Simulation summary

At the r²SCAN level, rhombohedral scandium(III) sulfide (Sc2S3) in R-3c shows a V/N of 21 Å^3/atom.